With r2SCAN meta-GGA, we obtain for an O atom (bonded to 1 In and 3 Zn at 1.92 to 2.16 Å) in In-Zn-O in the amorphous phase (In:Zn at. ratio 1:3) (non-defective cell, melt-quench realization 2) (remark: such values missed their lab check; a learned potential made the glass) an oxygen-17 quadrupolar coupling C_Q of -1.00 MHz and a quadrupole asymmetry parameter η of 0.81. Calculations on an O atom (bonded to 2 In and 1 Zn; 2.56 Å from the defect) at an O vacancy (charge +2; the missing O was bonded to 3 In; nearest metals In at 2.1 Å, In at 2.2 Å, In at 2.6 Å, In at 2.7 Å and Zn at 3.6 Å) in amorphous In-Ga-Zn oxide (In:Ga:Zn = 3:1:2) with r2SCAN meta-GGA (remark: such values missed their lab check; a learned potential made the glass) yield an oxygen-17 quadrupolar coupling C_Q of 5.06 MHz and a quadrupole asymmetry parameter η of 0.42. Calculations on an O atom (bonded to 1 In, 1 Ga and 2 Zn; 2.88 Å from the defect) at an O vacancy holding two H (charge 0; as two H on metals; the missing O was bonded to 1 Ga and 2 Zn; nearest metals Zn at 1.5 Å, Zn at 2.7 Å, Zn at 2.8 Å, Zn at 3.5 Å and Ga at 3.5 Å) in non-crystalline InGaZnO₄ with LAK on r2SCAN geometries (remark: such values missed their lab check; a learned potential made the glass; the structure isn't a minimum in HSE06; includes a lasting rearrangement of the glass; the sign means little, as η is near 1) yield an oxygen-17 quadrupolar coupling C_Q of 3.69 MHz. Calculations on an O atom (bonded to 2 Ga and 1 Zn at 1.81 to 1.97 Å) in a-InGaZnO (In:Ga:Zn = 1:3:2) (non-defective cell, melt-quench realization 7) with r2SCAN with semicore states (remark: such values missed their lab check; a learned potential made the glass) yield an oxygen-17 quadrupolar coupling C_Q of 5.74 MHz. With HSE06 on r2SCAN geometries, we obtain for an O atom (bonded to 2 In and 1 Zn at 1.90 to 2.15 Å) in a-InGaZnO (In:Ga:Zn = 2:1:1) (non-defective cell, melt-quench realization 2) (remark: such values missed their lab check; a learned potential made the glass) an oxygen-17 quadrupolar coupling C_Q of 2.73 MHz. With HSE06 on r2SCAN geometries, we obtain for an O atom (bonded to 3 In; to 4 In without the defect; 2.87 Å from the defect) at an O vacancy (charge +2; the missing O was bonded to 2 In and 2 Zn; nearest metals In at 2.2 Å, Zn at 2.3 Å, Zn at 2.4 Å, In at 2.5 Å and In at 3.4 Å) in a-InGaZnO (In:Ga:Zn = 4:2:3) (remark: such values missed their lab check; a learned potential made the glass) an oxygen-17 quadrupolar coupling C_Q of 4.40 MHz. With LAK on r2SCAN geometries, we obtain for an O atom (bonded to 3 Ga; 2.90 Å from the defect) at interstitial H (charge +1; as a hydroxyl; nearest metals Ga at 2.5 Å, Zn at 2.6 Å, Ga at 2.8 Å, Ga at 3.4 Å and Zn at 3.5 Å) in Ga-Zn-O in the amorphous phase (Ga:Zn at. ratio 5:1) (remark: such values missed their lab check; a learned potential made the glass; includes a lasting rearrangement of the glass) an oxygen-17 quadrupolar coupling C_Q of 6.05 MHz. With r2SCAN meta-GGA, we obtain for an O atom (bonded to 1 In and 3 Zn; 3.64 Å from the defect) at an O vacancy (charge +2; the missing O was bonded to 1 Ga and 3 Zn; nearest metals Zn at 2.1 Å, Ga at 2.3 Å, Zn at 2.5 Å, Zn at 2.6 Å and Zn at 3.1 Å) in amorphous In-Ga-Zn oxide (In:Ga:Zn = 1:3:6) (remark: such values missed their lab check; a learned potential made the glass; includes a lasting rearrangement of the glass) an oxygen-17 quadrupolar coupling C_Q of -2.52 MHz and a quadrupole asymmetry parameter η of 0.31. With LAK on r2SCAN geometries, we obtain for an O atom (bonded to 3 In and 1 Ga; 3.72 Å from the defect) at interstitial H (charge -1; as a hydroxyl; nearest metals In at 2.5 Å, In at 2.7 Å, In at 2.7 Å, In at 2.7 Å and In at 2.8 Å) in amorphous In-Ga oxide (In:Ga = 3:1) (remark: such values missed their lab check; a learned potential made the glass; it may ionize in a larger cell; metals trap two of the electrons, and in HSE06 such forms are almost never as stable as charge +1) an oxygen-17 quadrupolar coupling C_Q of 2.36 MHz. With LAK on r2SCAN geometries, we obtain for an O atom (bonded to 3 In and 1 Zn; 3.26 Å from the defect) at an O vacancy (charge +2; the missing O was bonded to 3 In and 1 Zn; nearest metals In at 2.3 Å, Zn at 2.5 Å, In at 2.7 Å, In at 3.2 Å and In at 3.3 Å) in amorphous In-Zn oxide (In:Zn = 1:2) (remark: such values missed their lab check; a learned potential made the glass) an oxygen-17 quadrupolar coupling C_Q of 1.86 MHz. Calculations on an O atom (bonded to 1 In and 2 Ga at 1.87 to 2.22 Å) in a-InGaZnO (In:Ga:Zn = 2:2:1) (non-defective cell, melt-quench realization 8) with HSE06 on r2SCAN geometries (remark: such values missed their lab check; a learned potential made the glass) yield an oxygen-17 quadrupolar coupling C_Q of 6.89 MHz. Calculations on an O atom (of a hydroxyl; neighbours Zn at 2.06 Å (which has 4 O), Zn at 2.11 Å (4 O), In at 2.25 Å (6 O); H at 1.001 Å; 1.0 Å from the defect) at interstitial H (charge +1; as a hydroxyl; nearest metals Zn at 2.4 Å, Zn at 2.5 Å, In at 2.5 Å, Zn at 2.5 Å and Ga at 2.6 Å) in a-InGaZnO (In:Ga:Zn = 5:1:6) with LAK on r2SCAN geometries (remark: such values missed their lab check; a learned potential made the glass) yield an oxygen-17 quadrupolar coupling C_Q of 4.56 MHz and a quadrupole asymmetry parameter η of 0.80. Calculations on an O atom (bonded to 1 Ga and 3 Zn; 3.93 Å from the defect) at interstitial H (charge -1; as a hydroxyl; nearest metals Ga at 2.4 Å, Ga at 2.5 Å, Zn at 2.5 Å, Ga at 2.7 Å and Ga at 2.9 Å) in Ga-Zn-O in the amorphous phase (Ga:Zn at. ratio 1:1) with HSE06 on r2SCAN geometries (remark: such values missed their lab check; a learned potential made the glass; metals trap two of the electrons, and in HSE06 such forms are almost never as stable as charge +1; includes a lasting rearrangement of the glass; the sign means little, as η is near 1) yield an oxygen-17 quadrupolar coupling C_Q of 3.48 MHz. With LAK on r2SCAN geometries, we obtain for an O atom (bonded to 1 In and 2 Ga; 2.62 Å from the defect) at an O vacancy (charge 0; the missing O was bonded to 3 Ga; nearest metals Ga at 1.5 Å, Ga at 1.7 Å, Ga at 2.5 Å, In at 3.0 Å and Ga at 3.3 Å) in amorphous In-Ga oxide (In:Ga = 1:1) (remark: such values missed their lab check; a learned potential made the glass) an oxygen-17 quadrupolar coupling C_Q of 4.15 MHz. Calculations on an O atom (bonded to 1 In, 1 Ga and 1 Zn; 3.23 Å from the defect) at interstitial H (charge +1; as a hydroxyl; nearest metals Ga at 2.4 Å, Zn at 2.5 Å, Zn at 2.6 Å, Zn at 3.1 Å and Ga at 3.2 Å) in amorphous In-Ga-Zn oxide (In:Ga:Zn = 5:1:3) with LAK on r2SCAN geometries (remark: such values missed their lab check; a learned potential made the glass; includes a lasting rearrangement of the glass) yield an oxygen-17 quadrupolar coupling C_Q of 5.01 MHz. Calculations on an O atom (bonded to 4 In; 2.79 Å from the defect) at an O vacancy holding one H (charge +1; as H on metal; the missing O was bonded to 3 In and 1 Zn; nearest metals In at 2.0 Å, Zn at 2.5 Å, In at 2.6 Å, In at 2.8 Å and In at 3.0 Å) in In-Zn-O in the amorphous phase (In:Zn at. ratio 5:1) with LAK on r2SCAN geometries (remark: such values missed their lab check; a learned potential made the glass) yield an oxygen-17 quadrupolar coupling C_Q of -0.84 MHz. Calculations on an O atom (bonded to 3 Ga; 2.75 Å from the defect) at an O vacancy (charge +2; the missing O was bonded to 3 Ga; nearest metals Ga at 2.1 Å, Ga at 2.1 Å, Ga at 2.3 Å, Ga at 2.7 Å and Ga at 3.1 Å) in non-crystalline Ga₂O₃ with r2SCAN meta-GGA (remark: such values missed their lab check; a learned potential made the glass) yield an oxygen-17 quadrupolar coupling C_Q of 6.10 MHz and a quadrupole asymmetry parameter η of 0.24. Calculations on an O atom (bonded to 3 In and 1 Zn; 2.41 Å from the defect) at interstitial H (charge +1; as a hydroxyl; nearest metals In at 2.6 Å, In at 2.6 Å, Zn at 2.7 Å, Zn at 2.8 Å and Zn at 3.0 Å) in In-Zn-O in the amorphous phase (In:Zn at. ratio 2:1) with r2SCAN meta-GGA (remark: such values missed their lab check; a learned potential made the glass; includes a lasting rearrangement of the glass) yield an oxygen-17 quadrupolar coupling C_Q of -1.88 MHz and a quadrupole asymmetry parameter η of 0.27. Calculations on an O atom (bonded to 3 Ga and 1 Zn; 2.40 Å from the defect) at an O vacancy holding one H (charge -1; as H on metal; the missing O was bonded to 2 Ga and 2 Zn; nearest metals Ga at 1.1 Å, Ga at 1.7 Å, Zn at 2.5 Å, Ga at 3.2 Å and Zn at 3.4 Å) in Ga-Zn-O in the amorphous phase (Ga:Zn at. ratio 2:1) with LAK on r2SCAN geometries (remark: such values missed their lab check; a learned potential made the glass; metals trap two of the electrons, and in HSE06 such forms are almost never as stable as charge +1; includes a lasting rearrangement of the glass) yield an oxygen-17 quadrupolar coupling C_Q of 2.40 MHz. Calculations on an O atom (bonded to 1 In and 2 Ga; 3.03 Å from the defect) at an O vacancy (charge 0; the missing O was bonded to 1 In, 2 Ga and 1 Zn; nearest metals Ga at 1.6 Å, In at 1.6 Å, Zn at 1.9 Å, Ga at 3.2 Å and Ga at 3.2 Å) in a-InGaZnO (In:Ga:Zn = 1:2:1) with r2SCAN meta-GGA (remark: such values missed their lab check; a learned potential made the glass; includes a lasting rearrangement of the glass) yield an oxygen-17 quadrupolar coupling C_Q of 5.32 MHz and a quadrupole asymmetry parameter η of 0.29. Calculations on an O atom (bonded to 2 In and 2 Zn; 3.07 Å from the defect) at an O vacancy holding one H (charge +1; as H on metal; the missing O was bonded to 3 In; nearest metals In at 2.1 Å, In at 2.2 Å, In at 2.9 Å, In at 3.5 Å and Zn at 3.6 Å) in In-Zn-O in the amorphous phase (In:Zn at. ratio 1:5) with HSE06 on r2SCAN geometries (remark: such values missed their lab check; a learned potential made the glass) yield an oxygen-17 quadrupolar coupling C_Q of -3.53 MHz. With HSE06 on r2SCAN geometries, we obtain for an O atom (bonded to 4 In; 2.85 Å from the defect) at an O vacancy holding one H (charge -1; as H on metal; the missing O was bonded to 4 In; nearest metals In at 2.2 Å, In at 2.2 Å, In at 2.2 Å, In at 2.3 Å and In at 3.6 Å) in a-InGaZnO (In:Ga:Zn = 10:1:1) (remark: such values missed their lab check; a learned potential made the glass; it may ionize in a larger cell; metals trap two of the electrons, and in HSE06 such forms are almost never as stable as charge +1) an oxygen-17 quadrupolar coupling C_Q of 2.42 MHz.